Calculations on the point defect Sc_Al in alpha-alumina in R-3c (charge +1, spin 1/2, about C1 symmetry, nucleus: O with 3 Al at 1.86 to 2.01 Å, with the most spin) with r²SCAN on HSE06 geometries (remark: in a test radical the isotropic part was over 25% off the all-electron value) yield a ¹⁷O hyperfine coupling (Axx + Ayy + Azz)/3 of -70.2 MHz and a ¹⁷O anisotropic HFCC A_aniso (A∥ = A_iso + 2A_aniso) of -81.8 MHz. Calculations on the band of the twist of BH2 bonded to B and N (one mode per cell) at the reacting site after the step N-H* + B2H6 → N-B2H5* + H2 on (0001) surface of β-Si3N4 bearing 6.0 NH2 and 6.0 NH per square nanometer (slab model with a cell area of 1.5 nm²) with r²SCAN+rVV10 (remark: such values missed their lab check in r2SCAN+rVV10; the product may have lower forms) yield a harmonic frequency ω of 922 cm-1. With ωB97M-V/SMD//B3LYP-D4, we obtain for the aqueous cleavage of the Si-O bond of Si(CH2CH2CF3)(OH)2-OSiH3 (a cluster model of a low-k film or a silane's monolayer) by water (helped by H3PO4) (3 further explicit waters, etchant at 1 mol/L, associative path) (remark: this method missed its lab check) an electronic energy of the product complex relative to the isolated reactants of -25.4 kJ mol⁻¹. With DD-RSH-CAM, we obtain for Pt on La's site in hexagonal La2O3 in P-3m1 (remark: spin-orbit coupling matters here, and is left out; less sure for a partly filled d or f shell; r2SCAN misplaces the host's 4f levels; the host's gap may be too wide) a (+1/−1) charge transition level above the VBM of 2.30 eV, a (+1/−1) charge transition level below the CBM of 3.93 eV, a (−1/−3) charge transition level above the VBM of 4.03 eV and a (−1/−3) charge transition level below the CBM of 2.21 eV. With r²SCAN+rVV10, we obtain for the reaction Si-O + NH3 → Si-NH2 + H-O of one molecule with one Si-O bond in ZrSiO4 (amorphous) (attack on Si with 4 O ligands, at one bond of length 1.64 Å selected for a low TS, leaving O attached to 1 Si and 2 Zr at 100° and 137° relative to the bond) (remark: this method missed its lab check on reaction energies; a learned potential made the glass; other bonds change too; the search is unsure in glasses with a metal) a ΔEr with respect to the isolated gas molecule and the empty glass host (exothermic if < 0) of -0.21 eV. Calculations on NH2 adsorbed on GaN(0001), with H on three in four of the top Ga atoms (coverage 0.95 per nm², reacted: NH3 (with H from the surface, on Ga)) with HSE06-D3//r²SCAN+rVV10 (remark: not checked against measurements; the slab has an unscreened polarization field; other products may be lower) yield an E_ads for reactive adsorption from the gas phase (negative if exothermic) of -3.26 eV. Calculations on SiHF3* dissociation to SiF3* + H* on the CoSi2(110) surface exposing both Co and Si with optB88-vdW//rev-vdW-DF2 (remark: the same calculation in rev-vdW-DF2 missed its lab check; it probably has a faster way to split) yield an energy barrier for the surface reaction from the adsorbed initial state of 0.59 eV and an ETS relative to the gas-phase reactant of 0.30 eV. Calculations on a Zn atom (with a share of the trapped electrons; neighbours O at 2.00, 2.01 and 2.03 Å; nearest metal Zn at 2.53 Å; 4.54 Å from the defect) at interstitial H (charge -1; as a hydroxyl; nearest metals Zn at 2.4 Å, Ga at 2.6 Å, Zn at 2.6 Å, Ga at 2.6 Å and Zn at 3.0 Å) in amorphous Ga-Zn oxide (Ga:Zn = 1:2) with HSE06 ΔSCF on r²SCAN geometries (remark: not checked against measurements; a learned potential made the glass; metals trap two of the electrons, and in HSE06 such forms are almost never as stable as charge +1; without the cell's charged background, about 0.2 eV higher per unit of positive charge) yield a XPS chemical shift ΔEb of the Zn 2p level relative to its mean in the defect-free film of -0.42 eV. With HSE06, we obtain for the Al_Ga–Ti_Ga center in β-gallium oxide in C2/m (charge 0, spin 1/2, on the Ga site with 6 O at a mean 2.00 Å and the Ga site with 6 O at a mean 2.00 Å, about C1 symmetry, nucleus: Ga with 4 O at 1.83 to 1.87 Å, 3.44 Å from the atom with the most spin) (remark: rough, as it's sensitive to the k-mesh; the isotropic part lacks core polarization) a smallest-magnitude principal value of the ⁶⁹Ga hyperfine tensor of 9.38 MHz, a gallium-69 hyperfine parameter along the principal axis of second-strongest coupling of 9.64 MHz and a ⁶⁹Ga A-tensor eigenvalue of largest magnitude of 11.3 MHz. Calculations on a Si atom (in C3H9Si; bonded to 3 C, and to Si of the surface) of reacted SiMe3F (split into C3H9Si (on Si and Ti) and F (on Ti)) on bare C54-TiSi2(001) (coverage 0.64 per nm²) with r²SCAN ΔSCF on r²SCAN+rVV10 geometries (remark: not checked against measurements; the thin slab distorts; the surface is metastable, as it has a lower form; other products may be lower) yield a core-level Si 2p3/2 binding-energy shift (relative to Si bonded to F and 3 C in gaseous SiMe3F, after adding the adsorbate-free surface's work function) of -3.25 eV, an initial-state part of the Si 2p3/2 shift (relative to Si bonded to F and 3 C in gaseous SiMe3F, after adding the adsorbate-free surface's work function) of -0.31 eV and a final-state (screening) part of the Si 2p3/2 shift (relative to Si bonded to F and 3 C in gaseous SiMe3F, after adding the adsorbate-free surface's work function) of -2.94 eV. Calculations on substitutional N on the O site near the interface of SiO2 on the polar faces of GaN (a-SiO2/GaN(0001) Ga-face, interface 1, 1.3 Å into the a-SiO2, site bonded to 1 Ga and 1 Si) with HSE06 (remark: one site in one model; this method missed its lab check) yield a 14N isotropic hyperfine interaction at the main spin-bearing atom, charge state +2 of 52.2 MHz. With r2SCAN, we obtain for (100) cleavage of titanium trialuminide (TiAl3) in I4/mmm (D0₂₂ structure, separation between atomic planes 1.91 Å apart, both new surfaces Ti+Al-terminated) (remark: r2SCAN probably overstates the clean faces' magnetism) an energy per unit area to pull the two half-crystals rigidly apart by 1.05 Å of 2.128 J m⁻², an energy per unit area to pull the two half-crystals rigidly apart by 1.4 Å of 2.811 J m⁻², an energy per unit area to pull the two half-crystals rigidly apart by 1.9 Å of 3.422 J m⁻², an energy per unit area to pull the two half-crystals rigidly apart by 2.6 Å of 3.769 J m⁻², an energy per unit area to pull the two half-crystals rigidly apart by 3.6 Å of 3.917 J m⁻² and a decohesion energy for complete rigid separation of 3.970 J m⁻².